compound & symmetry & theory & result \\
\hline
CaV5O7 & P21/c & DFT-HSE06 & sizes of the largest moments within atomic spheres (V) 2.12 μB \\
NaCdF4 & P21/c & DFT-HSE06 & sizes of the largest moments within atomic spheres (Cd) 0.25 μB; sizes of the largest moments within atomic spheres (F) 0.23 μB \\
Rb2LaCeO4 & P2/m & DFT-HSE06 & sizes of the largest moments within atomic spheres (Ce) 0.94 μB \\
CuGa$_{2}$O(SeO$_{3}$)$_{3}$ & Pmna & DFT-HSE06 & sizes of the largest moments within atomic spheres (Cu) 0.76 μB \\
Ag(OH)F & P2$_{1}$2$_{1}$2$_{1}$ & DFT-HSE06 & sizes of the largest moments within atomic spheres (Ag) 0.52 μB \\
marsturite (NaCaMn$_{3}$Si$_{5}$O$_{14}$(OH)) & - & DFT-HSE06 & sizes of the largest moments within atomic spheres (Mn) 4.29 μB \\
Rb$_{2}$Ag(CO$_{3}$)$_{2}$ & C2/m & DFT-HSE06 & sizes of the largest moments within atomic spheres (Ag) 0.43 μB \\
Ag$_{2}$NiInF$_{8}$ (silver nickel indium fluoride) & P2/m & DFT-HSE06 & sizes of the largest moments within atomic spheres (Ni) 1.73 μB; sizes of the largest moments within atomic spheres (Ag) 0.33 μB \\
BaCo2Sn2O7 & C2/m & DFT-HSE06 & sizes of the largest moments within atomic spheres (Co) 2.61 μB \\
CuMn3Fe8O16 & R3m & DFT-HSE06 & sizes of the largest moments within atomic spheres (Fe) 4.04 μB; sizes of the largest moments within atomic spheres (Mn) 3.96 μB; sizes of the largest moments within atomic spheres (Cu) 0.75 μB; sizes of the largest moments within atomic spheres (O) 0.29 μB \\
Ba$_{5}$Ir$_{2}$O$_{10}$ (barium iridium oxide) & C222$_{1}$ & DFT-HSE06 & sizes of the largest moments within atomic spheres (Ir) 0.70 μB; sizes of the largest moments within atomic spheres (O) 0.21 μB \\
Mn4O7F & Pc & DFT-HSE06 & sizes of the largest moments within atomic spheres (Mn) 3.24 μB \\
RbZnRuCl$_{6}$ (rubidium zinc ruthenium chloride) & P312 & DFT-HSE06 & sizes of the largest moments within atomic spheres (Ru) 0.75 μB \\
SrNi$_{2}$V$_{2}$O$_{8}$ (strontium nickel vanadium oxide) & R-3 & DFT-HSE06 & sizes of the largest moments within atomic spheres (Ni) 1.70 μB \\
K5NaCe2(SO4)6 & C2/m & DFT-HSE06 & sizes of the largest moments within atomic spheres (Ce) 0.96 μB \\
C8H11Cl3CuN4O3 & P-1 & DFT-HSE06 & sizes of the largest moments within atomic spheres (Cu) 0.68 μB \\
CuNi$_{2}$Mn$_{3}$(PO$_{4}$)$_{6}$ & P1 & DFT-HSE06 & sizes of the largest moments within atomic spheres (Mn) 3.26 μB; sizes of the largest moments within atomic spheres (Ni) 1.76 μB; sizes of the largest moments within atomic spheres (Cu) 1.20 μB \\
Cs3SrCr2Cl9 & C2 & DFT-HSE06 & sizes of the largest moments within atomic spheres (Cr) 3.46 μB \\
Cr$_{3}$SeI$_{4}$Cl$_{3}$ & P3m1 & DFT-HSE06 & sizes of the largest moments within atomic spheres (Cr) 2.96 μB; sizes of the largest moments within atomic spheres (Se) 0.24 μB \\
K3CuMg2Cl9 & C2/m & DFT-HSE06 & sizes of the largest moments within atomic spheres (Cu) 0.71 μB \\
Cs$_{3}$TeF$_{8}$ & I-42m & DFT-HSE06 & sizes of the largest moments within atomic spheres (Te) 0.18 μB \\
CuNi2(SeO3)2Cl2 & C2/m & DFT-HSE06 & sizes of the largest moments within atomic spheres (Ni) 1.71 μB; sizes of the largest moments within atomic spheres (Cu) 0.74 μB \\
ZnCrSnF$_{6}$ (zinc chromium tin fluoride) & Cc & DFT-HSE06 & sizes of the largest moments within atomic spheres (Cr) 3.08 μB \\
MoS$_{2}$Br$_{12}$ & C2/m & DFT-HSE06 & sizes of the largest moments within atomic spheres (Mo) 1.48 μB \\